Computed values

At the r²SCAN with spin-orbit coupling level, BiCuOI2 in P4/nmm shows a band gap with spin-orbit coupling in r2SCAN of 0.00 eV.
At the PBE level, barium gadolinium gold selenide (BaGdAuSe3) in Cmcm shows an energy of formation of -1.53 eV per atom.
According to r²SCAN+U, manganese iron fluoride (MnFeF6) in C2/c has an energy of formation of -2.66 eV per atom.
At the r²SCAN level, strontium lutetium silicide (Sr2LuSi6) in I4_1/amd shows a density of 4.50 g/cm³, an energy above competing phases of 72 meV/atom, a cohesive energy of 4.39 eV/atom and a states at Fermi level of 0.22 per eV per atom.
At the HSE06 level, La2AlO3N in I4mm shows a theoretical least direct gap of 2.20 eV.
According to r²SCAN+rVV10, intermetallic MgTlBi in P-62m has a theoretical band gap of 0.00 eV.
At the r²SCAN level, strontium oxide (SrO) in Imm2 (remark: the magnetic order is undecided) shows a net moment of 0.01 μB per atom.
At the r²SCAN level, cesium hexafluorotantalate (CsTaF6) in Fm-3m shows an energy of formation of -3.50 eV per atom.
At the r²SCAN+rVV10 level, KBiP2S6 in Pc shows a density of 3.49 g/cm³, an energy above competing phases of 16 meV/atom and a cohesive energy of 3.52 eV/atom.
At the PBE level, zinc tungstate (ZnWO4) in P6_3mc shows a density of 3.28 g/cm³, an energy above competing phases of -43 meV/atom and a cohesive energy of 5.63 eV/atom. When ZnWO4 (sanmartinite, P2/c) is measured, the density is 7.872 g/cm³ (X-ray density).
At the a test of r²SCAN+rVV10's magnetic order (no splitting calculated) level, cesium rhodium chloride (Cs2RhCl6) in I4/mmm shows a mean altermagnetic splitting in HSE06 of 0.000 eV.
According to r²SCAN+rVV10, lithium scandium oxide (Li3ScO3) in Pm-3m has a volume of 10.3 Å³ per atom.
According to r²SCAN+U, lanthanum copper nickel oxide (La2CuNiO6) in C2/m has an energy of formation of -2.39 eV per atom.
According to r²SCAN+U, YCrO3 in Pnma has a largest altermagnetic splitting of 0.11 eV, a mean altermagnetic splitting of 0.020 eV and a lead of the best altermagnetic order over the best other of 8.1 meV per magnetic atom.
According to r²SCAN+rVV10, intermetallic HoSnBi in Cmcm (remark: 4f levels left out) has a theoretical band gap of 0.00 eV.
At the r²SCAN level, CrAs2O7 in P2_1 shows a density of 3.85 g/cm³, an energy above competing phases of 29 meV/atom and a cohesive energy of 4.39 eV/atom.